Computed values

G0W0@ωB97X-D3(BJ)//ωB97X-D3(BJ) run on gaseous MoO2H2, name: dihydridodioxomolybdenum (remark: not checked against measurements) finished: electron binding energy of occupied level 7, numbered downward from the highest with degenerate levels taken together = 14.9 eV, electron binding energy of occupied level 8, numbered downward from the highest with degenerate levels taken together = 15.3 eV, electron binding energy of occupied level 9, numbered downward from the highest with degenerate levels taken together = 28.8 eV
G0W0@ωB97X-D3(BJ)//ωB97X-D3(BJ) run on gaseous WF5(OiPr), name: pentafluoro(isopropoxo)tungsten (remark: not checked against measurements) finished: electron binding energy of occupied level 7, numbered downward from the highest with degenerate levels taken together = 14.8 eV, electron binding energy of occupied level 8, numbered downward from the highest with degenerate levels taken together = 15.2 eV, electron binding energy of occupied level 9, numbered downward from the highest with degenerate levels taken together = 15.6 eV, electron binding energy of occupied level 10, numbered downward from the highest with degenerate levels taken together = 16.1 eV, electron binding energy of occupied level 11, numbered downward from the highest with degenerate levels taken together = 16.2 eV, electron binding energy of occupied level 12, numbered downward from the highest with degenerate levels taken together = 16.7 eV
G0W0@ωB97X-D3(BJ)//ωB97X-D3(BJ) run on gaseous Si(tBu)F2, name: (tert-butyl)difluorosilicon (remark: not checked against measurements) finished: electron binding energy of occupied level 7, numbered downward from the highest with degenerate levels taken together = 14.1 eV, electron binding energy of occupied level 8, numbered downward from the highest with degenerate levels taken together = 15.2 eV, electron binding energy of occupied level 9, numbered downward from the highest with degenerate levels taken together = 15.4 eV, electron binding energy of occupied level 10, numbered downward from the highest with degenerate levels taken together = 15.7 eV, electron binding energy of occupied level 11, numbered downward from the highest with degenerate levels taken together = 15.9 eV, electron binding energy of occupied level 12, numbered downward from the highest with degenerate levels taken together = 16.1 eV
G0W0@ωB97X-D3(BJ)//ωB97X-D3(BJ) run on gaseous Ir(OMe)3, name: trimethoxoiridium (remark: not checked against measurements) finished: electron binding energy of occupied level 7, numbered downward from the highest with degenerate levels taken together = 15.3 eV, electron binding energy of occupied level 8, numbered downward from the highest with degenerate levels taken together = 15.4 eV, electron binding energy of occupied level 9, numbered downward from the highest with degenerate levels taken together = 15.5 eV, electron binding energy of occupied level 10, numbered downward from the highest with degenerate levels taken together = 15.8 eV, electron binding energy of occupied level 11, numbered downward from the highest with degenerate levels taken together = 16.4 eV, electron binding energy of occupied level 12, numbered downward from the highest with degenerate levels taken together = 22.3 eV
G0W0@ωB97X-D3(BJ)//ωB97X-D3(BJ) run on gaseous BCl3(NCMe), name: (acetonitrile)trichloroboron finished: electron binding energy of occupied level 7, numbered downward from the highest with degenerate levels taken together = 15.3 eV, electron binding energy of occupied level 8, numbered downward from the highest with degenerate levels taken together = 17.9 eV, electron binding energy of occupied level 9, numbered downward from the highest with degenerate levels taken together = 18.7 eV
G0W0@ωB97X-D3(BJ)//ωB97X-D3(BJ) run on gaseous COCl2, name: carbonyl chloride finished: electron binding energy of occupied level 7, numbered downward from the highest with degenerate levels taken together = 17.2 eV, electron binding energy of occupied level 8, numbered downward from the highest with degenerate levels taken together = 17.6 eV, electron binding energy of occupied level 9, numbered downward from the highest with degenerate levels taken together = 19.9 eV
G0W0@ωB97X-D3(BJ)//ωB97X-D3(BJ) run on gaseous NbOF3, name: trifluorooxoniobium (remark: not checked against measurements) finished: electron binding energy of occupied level 7, numbered downward from the highest with degenerate levels taken together = 27.9 eV, electron binding energy of occupied level 8, numbered downward from the highest with degenerate levels taken together = 36.8 eV
G0W0@ωB97X-D3(BJ)//ωB97X-D3(BJ) run on gaseous Zr(NH2), name: amidozirconium (remark: not checked against measurements; a ground state's spin is unsure) finished: electron binding energy of occupied level 7, numbered downward from the highest with degenerate levels taken together = 26.0 eV, electron binding energy of occupied level 8, numbered downward from the highest with degenerate levels taken together = 36.6 eV, electron binding energy of occupied level 9, numbered downward from the highest with degenerate levels taken together = 37.6 eV
G0W0@ωB97X-D3(BJ)//ωB97X-D3(BJ) run on gaseous TeBr3, name: tellurium tribromide (remark: not checked against measurements) finished: electron binding energy of occupied level 7, numbered downward from the highest with degenerate levels taken together = 11.3 eV, electron binding energy of occupied level 8, numbered downward from the highest with degenerate levels taken together = 11.8 eV, electron binding energy of occupied level 9, numbered downward from the highest with degenerate levels taken together = 12.3 eV, electron binding energy of occupied level 10, numbered downward from the highest with degenerate levels taken together = 12.9 eV, electron binding energy of occupied level 11, numbered downward from the highest with degenerate levels taken together = 13.7 eV, electron binding energy of occupied level 12, numbered downward from the highest with degenerate levels taken together = 13.9 eV
G0W0@ωB97X-D3(BJ)//ωB97X-D3(BJ) run on gaseous SiF(OH)3, name: fluorotrihydroxysilane finished: electron binding energy of occupied level 7, numbered downward from the highest with degenerate levels taken together = 16.2 eV, electron binding energy of occupied level 8, numbered downward from the highest with degenerate levels taken together = 17.6 eV, electron binding energy of occupied level 9, numbered downward from the highest with degenerate levels taken together = 18.7 eV
G0W0@ωB97X-D3(BJ)//ωB97X-D3(BJ) run on gaseous POI2, name: diiodooxophosphorus (remark: not checked against measurements) finished: electron binding energy of occupied level 7, numbered downward from the highest with degenerate levels taken together = 11.0 eV, electron binding energy of occupied level 8, numbered downward from the highest with degenerate levels taken together = 11.1 eV, electron binding energy of occupied level 9, numbered downward from the highest with degenerate levels taken together = 11.3 eV, electron binding energy of occupied level 10, numbered downward from the highest with degenerate levels taken together = 11.6 eV, electron binding energy of occupied level 11, numbered downward from the highest with degenerate levels taken together = 13.3 eV, electron binding energy of occupied level 12, numbered downward from the highest with degenerate levels taken together = 14.0 eV
G0W0@ωB97X-D3(BJ)//ωB97X-D3(BJ) run on gaseous GaMe(NCO), name: (isocyanato)(methyl)gallium (remark: not checked against measurements) finished: electron binding energy of occupied level 7, numbered downward from the highest with degenerate levels taken together = 15.4 eV, electron binding energy of occupied level 8, numbered downward from the highest with degenerate levels taken together = 16.5 eV, electron binding energy of occupied level 9, numbered downward from the highest with degenerate levels taken together = 17.5 eV, electron binding energy of occupied level 10, numbered downward from the highest with degenerate levels taken together = 22.6 eV, electron binding energy of occupied level 11, numbered downward from the highest with degenerate levels taken together = 26.7 eV, electron binding energy of occupied level 12, numbered downward from the highest with degenerate levels taken together = 28.2 eV
G0W0@ωB97X-D3(BJ)//ωB97X-D3(BJ) run on gaseous FeCpH(CO), name: carbonyl(cyclopentadienyl)hydridoiron (remark: not checked against measurements) finished: electron binding energy of occupied level 7, numbered downward from the highest with degenerate levels taken together = 9.5 eV, electron binding energy of occupied level 8, numbered downward from the highest with degenerate levels taken together = 9.8 eV, electron binding energy of occupied level 9, numbered downward from the highest with degenerate levels taken together = 10.2 eV, electron binding energy of occupied level 10, numbered downward from the highest with degenerate levels taken together = 10.8 eV, electron binding energy of occupied level 11, numbered downward from the highest with degenerate levels taken together = 13.5 eV, electron binding energy of occupied level 12, numbered downward from the highest with degenerate levels taken together = 13.9 eV
G0W0@ωB97X-D3(BJ)//ωB97X-D3(BJ) run on gaseous Pt(PMe3), name: (trimethylphosphine)platinum (remark: not checked against measurements) finished: electron binding energy of occupied level 7, numbered downward from the highest with degenerate levels taken together = 14.3 eV, electron binding energy of occupied level 8, numbered downward from the highest with degenerate levels taken together = 15.0 eV, electron binding energy of occupied level 9, numbered downward from the highest with degenerate levels taken together = 15.5 eV, electron binding energy of occupied level 10, numbered downward from the highest with degenerate levels taken together = 18.1 eV, electron binding energy of occupied level 11, numbered downward from the highest with degenerate levels taken together = 22.6 eV, electron binding energy of occupied level 12, numbered downward from the highest with degenerate levels taken together = 24.5 eV
G0W0@ωB97X-D3(BJ)//ωB97X-D3(BJ) run on gaseous Ni(MeCp)(allyl), name: (allyl)(methylcyclopentadienyl)nickel (remark: not checked against measurements) finished: electron binding energy of occupied level 7, numbered downward from the highest with degenerate levels taken together = 11.1 eV, electron binding energy of occupied level 8, numbered downward from the highest with degenerate levels taken together = 12.3 eV, electron binding energy of occupied level 9, numbered downward from the highest with degenerate levels taken together = 12.6 eV, electron binding energy of occupied level 10, numbered downward from the highest with degenerate levels taken together = 13.0 eV, electron binding energy of occupied level 11, numbered downward from the highest with degenerate levels taken together = 13.2 eV, electron binding energy of occupied level 12, numbered downward from the highest with degenerate levels taken together = 13.6 eV
G0W0@ωB97X-D3(BJ)//ωB97X-D3(BJ) run on gaseous BrF4, name: bromine tetrafluoride (remark: not checked against measurements) finished: electron binding energy of occupied level 7, numbered downward from the highest with degenerate levels taken together = 16.4 eV, electron binding energy of occupied level 8, numbered downward from the highest with degenerate levels taken together = 17.1 eV, electron binding energy of occupied level 9, numbered downward from the highest with degenerate levels taken together = 18.0 eV, electron binding energy of occupied level 10, numbered downward from the highest with degenerate levels taken together = 18.9 eV, electron binding energy of occupied level 11, numbered downward from the highest with degenerate levels taken together = 19.9 eV, electron binding energy of occupied level 12, numbered downward from the highest with degenerate levels taken together = 27.6 eV
G0W0@ωB97X-D3(BJ)//ωB97X-D3(BJ) run on gaseous As(NEtMe)2(OH), name: bis(ethylmethylamino)(hydroxy)arsine finished: electron binding energy of occupied level 7, numbered downward from the highest with degenerate levels taken together = 12.6 eV, electron binding energy of occupied level 8, numbered downward from the highest with degenerate levels taken together = 13.1 eV, electron binding energy of occupied level 9, numbered downward from the highest with degenerate levels taken together = 13.6 eV, electron binding energy of occupied level 10, numbered downward from the highest with degenerate levels taken together = 14.0 eV, electron binding energy of occupied level 11, numbered downward from the highest with degenerate levels taken together = 14.7 eV, electron binding energy of occupied level 12, numbered downward from the highest with degenerate levels taken together = 15.0 eV
G0W0@ωB97X-D3(BJ)//ωB97X-D3(BJ) run on gaseous TaF5(PMe3), name: pentafluoro(trimethylphosphine)tantalum (remark: not checked against measurements) finished: electron binding energy of occupied level 7, numbered downward from the highest with degenerate levels taken together = 15.2 eV, electron binding energy of occupied level 8, numbered downward from the highest with degenerate levels taken together = 15.7 eV, electron binding energy of occupied level 9, numbered downward from the highest with degenerate levels taken together = 16.0 eV, electron binding energy of occupied level 10, numbered downward from the highest with degenerate levels taken together = 16.1 eV, electron binding energy of occupied level 11, numbered downward from the highest with degenerate levels taken together = 16.3 eV, electron binding energy of occupied level 12, numbered downward from the highest with degenerate levels taken together = 16.5 eV
G0W0@ωB97X-D3(BJ)//ωB97X-D3(BJ) run on gaseous SiH3(OSiMe3), name: (trimethylsiloxy)silane finished: electron binding energy of occupied level 7, numbered downward from the highest with degenerate levels taken together = 14.7 eV, electron binding energy of occupied level 8, numbered downward from the highest with degenerate levels taken together = 14.9 eV, electron binding energy of occupied level 9, numbered downward from the highest with degenerate levels taken together = 16.3 eV, electron binding energy of occupied level 10, numbered downward from the highest with degenerate levels taken together = 18.8 eV
G0W0@ωB97X-D3(BJ)//ωB97X-D3(BJ) run on gaseous C6H6, name: benzene finished: electron binding energy of occupied level 7, numbered downward from the highest with degenerate levels taken together = 17.6 eV, electron binding energy of occupied level 8, numbered downward from the highest with degenerate levels taken together = 19.8 eV
G0W0@ωB97X-D3(BJ)//ωB97X-D3(BJ) run on gaseous MoI, name: molybdenum monoiodide (remark: not checked against measurements) finished: electron binding energy of occupied level 7, numbered downward from the highest with degenerate levels taken together = 10.5 eV, electron binding energy of occupied level 8, numbered downward from the highest with degenerate levels taken together = 19.8 eV
G0W0@ωB97X-D3(BJ)//ωB97X-D3(BJ) run on gaseous Pt(CO)3(NH3), name: amminetricarbonylplatinum (remark: not checked against measurements) finished: electron binding energy of occupied level 7, numbered downward from the highest with degenerate levels taken together = 17.6 eV, electron binding energy of occupied level 8, numbered downward from the highest with degenerate levels taken together = 18.7 eV, electron binding energy of occupied level 9, numbered downward from the highest with degenerate levels taken together = 19.0 eV, electron binding energy of occupied level 10, numbered downward from the highest with degenerate levels taken together = 28.6 eV, electron binding energy of occupied level 11, numbered downward from the highest with degenerate levels taken together = 34.5 eV
G0W0@ωB97X-D3(BJ)//ωB97X-D3(BJ) run on gaseous Mo(CO)(NO), name: carbonyl(nitrosyl)molybdenum (remark: not checked against measurements; a ground state's spin is unsure) finished: electron binding energy of occupied level 7, numbered downward from the highest with degenerate levels taken together = 14.3 eV, electron binding energy of occupied level 8, numbered downward from the highest with degenerate levels taken together = 14.6 eV, electron binding energy of occupied level 9, numbered downward from the highest with degenerate levels taken together = 14.9 eV, electron binding energy of occupied level 10, numbered downward from the highest with degenerate levels taken together = 15.3 eV, electron binding energy of occupied level 11, numbered downward from the highest with degenerate levels taken together = 16.0 eV, electron binding energy of occupied level 12, numbered downward from the highest with degenerate levels taken together = 17.9 eV
G0W0@ωB97X-D3(BJ)//ωB97X-D3(BJ) run on gaseous tBuI, name: tert-butyl iodide finished: electron binding energy of occupied level 7, numbered downward from the highest with degenerate levels taken together = 15.8 eV, electron binding energy of occupied level 8, numbered downward from the highest with degenerate levels taken together = 18.2 eV